With DD-RSH-CAM with spin-orbit coupling, we obtain for CsGeB3O7 (Pna21) (on the r2SCAN structure) a theoretical band gap of 9.65 eV. In the lab, CsGeB3O7 (Pna21) shows a band gap of 5.76 eV.